Computed values

CdInAs₂ in P2/m, No. 10 | r2SCAN | D_calc 6.468 g/cc | mean nearest-neighbor separation 2.643 Å | lattice parameter a 4.598 Å | b-axis lattice constant 3.995 Å | c 5.469 Å | conventional unit cell angle β 105.5 deg
Mg2Zn2S3Te in P3m1 | r2SCAN0 | calculated lowest direct bandgap 2.086 eV
Y3Sc2AlN6 in C2/m | DD-PBE0 | calculated VBM–CBM gap 1.02 eV
Zr₂LiNa₃Se₆ in C2/m, No. 12 | PBEsol | highest Γ-point phonon frequency of the simulation cell 299.9 cm^-1 | mixing energy relative to Na₂ZrSe₃ and Li₂ZrSe₃ in the C2/m structure 9.697 meV per atom | hole eff. mass (directional harmonic avg.) 0.452 m_0
RbClF in I4/mmm, No. 139 | LDA | mean atomic volume 22.6 Å³ per atom
AlCuNi₂ in Pmmm, No. 47 | r2SCAN | mean atomic volume 11.3 Å³ per atom
CaAl2SiSn in P3m1 | r2SCAN | mean atomic volume 23.6 Å³ per atom
AlZrHf in P6₃/mmc, No. 194 | r2SCAN | phonon-limited in-plane resistivity ρab at room temperature 62.50 uOhm cm | c-axis ρe-ph at room temperature 34.02 uOhm cm | electron-phonon coupling constant λ 0.664 | mean free path le of conduction electrons at room temperature 2.637 nm